{"formula": "the aqueous cleavage of the Si-O bond of Si(OH)3-OB(OH)2 (a cluster model of borosilicate glass) by water", "case": "3 further explicit waters, in pure water, associative path", "xc": "LC-ωPBE-D3(BJ)/SMD//B3LYP-D4", "remark": "this method missed its lab check; in ωB97M-V/SMD it lies below a neighboring minimum, so is no barrier from that side", "ΔG of TS1 for Si-O bond formation at 25 °C with respect to the separate reactants [kJ mol⁻¹]": 50.9, "TS3 free energy vs. free reactants (H transfer with Si-O bond rupture, 25 °C) [kJ mol⁻¹]": 71.8}
{"formula": "the aqueous cleavage of the Ge-H bond of GeH(GeH3)F-H (a cluster model of germanium) by HF", "case": "3 further explicit waters, etchant at 1 mol/L, associative path", "xc": "LC-ωPBE-D3(BJ)/SMD//B3LYP-D4", "remark": "this method missed its lab check; in ωB97M-V/SMD it lies below a neighboring minimum, so is no barrier from that side", "first transition-state Gibbs energy referenced to infinitely separated reactants (germanium–fluorine bond formation and 2 hydrogen transfers, 25 °C) [kJ mol⁻¹]": 41.7}
{"formula": "the aqueous oxidation of the Si-Ge bond of SiH2(OH)-Ge(GeH3)3 (a cluster model of SiGe) by peracetic acid", "case": "3 further explicit waters, etchant at 1 mol/L, multistep oxidation", "xc": "ωB97M-V/C-PCM//B3LYP-D4", "remark": "this method missed its lab check; in ωB97M-V/SMD it lies below a neighboring minimum, so is no barrier from that side", "ΔG at 25 °C from the separated reactants to the first transition state (Si–O bond formation with hydrogen transfer) [kJ mol⁻¹]": 82.6, "G_rel of the 2nd TS (2 H transfers, T = 25 °C, zero at isolated reactants) [kJ mol⁻¹]": 81.0}
{"formula": "Si–H bond-breaking reaction of Si(GeH3)2F–H, a cluster model for SiGe, with HF2⁻(aq)", "case": "associative pathway, 3 additional explicit waters, etchant concentration 1 mol/L", "xc": "r2SCAN-D4/SMD//B3LYP-D4", "remark": "this method missed its lab check; no saddle was found, so a constrained structure stands in for it", "ΔG at 25 °C from the separated reactants to the first transition state (Si–F bond formation with hydrogen transfer) [kJ mol⁻¹]": 25.9}
{"formula": "cleavage of the Si–O bond by aqueous OH⁻ in the SiF3-OSi(OH)F2 cluster model of SiO2", "case": "associative pathway, 3 additional explicit waters, etchant concentration 1 mol/L", "xc": "ωB97M-V/C-PCM//B3LYP-D4", "remark": "this method missed its lab check; no saddle was found, so a constrained structure stands in for it", "ΔG of TS1 for Si-O bond formation at 25 °C with respect to the separate reactants [kJ mol⁻¹]": -42.8}
{"formula": "the aqueous cleavage of the Ge-Si bond of Ge(SiH3)2F-SiH3 (a cluster model of SiGe) by HF", "case": "3 further explicit waters, etchant at 1 mol/L, associative path", "xc": "ωB97M-V/C-PCM//B3LYP-D4", "remark": "this method missed its lab check; in ωB97M-V/SMD it lies below a neighboring minimum, so is no barrier from that side", "ΔG at 25 °C from the separated reactants to the first transition state (Ge–F bond formation with hydrogen transfer) [kJ mol⁻¹]": 47.5}
{"formula": "aqueous cleavage of the Si-H bond of Si(SiH3)(PH2)(OH)-H (a cluster model of silicon with phosphorus) by HF", "case": "associative pathway, 3 additional explicit waters, etchant concentration 1 mol/L", "xc": "PBE0-D3(BJ)/SMD//B3LYP-D4", "remark": "this method missed its lab check; in ωB97M-V/SMD it lies below a neighboring minimum, so is no barrier from that side", "first transition-state Gibbs energy referenced to infinitely separated reactants (silicon–fluorine bond formation and 2 hydrogen transfers, 25 °C) [kJ mol⁻¹]": 53.1}
{"formula": "aqueous oxidation of the Si-Si bond of SiH(OSiH3)2-SiH3 (a cluster model of silicon's native oxide) by H2O2", "case": "stepwise oxidative pathway, 1 M etchant, 3 added explicit waters", "xc": "ωB97M-V/SMD//B3LYP-D4", "remark": "this method missed its lab check; in ωB97M-V/SMD it lies below a neighboring minimum, so is no barrier from that side", "ΔG at 25 °C from the separated reactants to the first transition state (Si–O bond formation with hydrogen transfer) [kJ mol⁻¹]": 64.9}